Calculated properties

Sr3GaO (Pm-3m); r²SCAN+rVV10; enthalpy of formation: -1.4 eV atom⁻¹
Fe3Ni2 intermetallic (P4/mmm); r2SCAN meta-GGA; enthalpy of formation: -0.1 eV atom⁻¹